Computed values

Al1 Cd1 Ga3 O8 Zn1 [R3m] | LAK (remark: doubtful: it includes the strain energy of another functional's geometry) | formation energy referenced to the F-43m phases of CdZnGa4O8 and CdZnAl4O8 4.025 meV per atom
Al2 Cd1 Ga2 O8 Zn1 [Imm2] | LAK (remark: doubtful: it includes the strain energy of another functional's geometry) | formation energy referenced to the F-43m phases of CdZnGa4O8 and CdZnAl4O8 5.105 meV per atom